* InGaN (In content 18.75%)/AlGaN (Al content 6.25%) interface (substrate: GaN(10−10)): HSE06+SOC (remark: this method failed a lab check: barrier for holes) band offset VBM(In0.1875Ga0.8125N) − VBM(Al0.0625Ga0.9375N) 0.284 eV
* IrO2 (100) covered by NbRu (101): r2SCAN+rVV10 work of separation per unit area 4.74 J m⁻², shortest film–substrate distance 2.06 angstrom, junction contact potential -1.71 eV
* Ag (111) on rutile-structured SnO2 (101): r2SCAN+rVV10 with HSE06 band edges n-type Schottky barrier height -0.125 eV; vs experimental value: Ag on SnO2: Schottky barrier for electrons 0.65 eV (298 K, photoresponse)
* Fe3Si (111) contact to NiCl2 (0001): r2SCAN+rVV10 with HSE06 band edges (remark: this method failed a lab check: a barrier's change between two metals on one substrate) n-type Schottky barrier height 1.20 eV, p-type Schottky barrier height 3.04 eV
* Fdd2 PtF4(100) on Pbcn MgNb2O6(100): r2SCAN+rVV10 with HSE06 band edges band offset VBM(PtF4) − VBM(MgNb2O6) -1.23 eV, band offset CBM(PtF4) − CBM(MgNb2O6) -3.11 eV
* Fm-3m Na2Te(110) on P4mm BaTiO3(110): r2SCAN+rVV10 with HSE06 band edges band offset VBM(Na2Te) − VBM(BaTiO3) 1.89 eV, band offset CBM(Na2Te) − CBM(BaTiO3) 1.33 eV
* Te (10-10)/AlInAs2 (001) [zincblende (100)] junction: r2SCAN+rVV10 with HSE06 band edges band offset VBM(Te) − VBM(AlInAs2) 0.456 eV, band offset CBM(Te) − CBM(AlInAs2) -0.530 eV
* Fm-3m LaMg3(100) on Cmcm SnSe(010): r2SCAN+rVV10 shortest film–substrate distance 2.79 angstrom, dipole-induced potential shift at the interface -0.643 eV
* Si (111)–YSb interface: r2SCAN with HSE06 band edges (remark: this method failed a lab check: a barrier's change between two nitrides or other such compounds on Si or Ge) n-type Schottky barrier height 0.455 eV, p-type Schottky barrier height 0.664 eV
* Sb3Co electrode on amorphous HfSiO4: r2SCAN with HSE06 band edges (remark: a learned potential made the glass; doubtful) p-type Schottky barrier height 4.13 eV
* rhombohedral GeTe (11-20) covered by Ni3P (110): r2SCAN+rVV10 (remark: this method failed a lab check: work of separation) work of separation per unit area 1.45 J m⁻²
* Rh (100) contact to SnO (001): r2SCAN+rVV10 with HSE06 band edges (remark: this method failed a lab check: a barrier's change between two metals on one substrate) n-type Schottky barrier height 0.207 eV, p-type Schottky barrier height 0.0355 eV
* Cmcm ZrSi2(010) on Ia-3 In2O3(100): r2SCAN+rVV10 with HSE06 band edges (remark: this method failed a lab check: a barrier's change between two metals on one substrate) n-type Schottky barrier height -0.584 eV, p-type Schottky barrier height 3.19 eV
* In0.4375Al0.1875Ga0.375P/InGaAs (In content 31.25%) interface (substrate: In0.375Al0.625As(001)): HSE06+SOC band offset CBM(In0.3125Ga0.6875As) − CBM(In0.4375Al0.1875Ga0.375P) -0.638 eV, band offset VBM(In0.4375Al0.1875Ga0.375P) − VBM(In0.3125Ga0.6875As) -0.413 eV, computed bandgap of In0.4375Al0.1875Ga0.375P 1.77 eV, computed bandgap of In0.3125Ga0.6875As 0.719 eV
* Sr2SnS4 (100) covered by Cu2CdSiTe4 (110): r2SCAN+rVV10 work of separation per unit area 0.650 J m⁻², shortest film–substrate distance 2.19 angstrom, dipole-induced potential shift at the interface 0.830 eV
* Pt (111) on M′-fergusonite-structured YTaO4 (−111): r2SCAN+rVV10 (remark: this method failed a lab check: a work of adhesion's change between two substrates) interface separation energy 1.09 J m⁻², W_ad (capped at 2γ_metal) 1.09 J m⁻², Young's contact angle 119 °